According to PBE, Y2CN3Br in Cmmm has a unit-cell edge length a of 9.271 angstrom, a lattice parameter b of 13.17 angstrom and a lattice parameter c of 3.747 angstrom.
According to PBEsol, Y3Al2InN6 in P3m1 has a ΔEf of -1.12 eV atom⁻¹.
At the r2SCAN level, a (11-20) slab of CdBe4S3Se2 in R3m (thickness t = 7.2 Å) shows a mean nearest-neighbor separation of 2.117 angstrom, a film thickness t from the outermost nuclear positions of 6.664 angstrom and a separation of the closest pair of atoms of 2.004 angstrom.
According to PBE, a (100) slab of epsilon-Ag3Sn in Pmmn (thickness t = 4.8 Å) has a vacuum work function of 4.25 eV.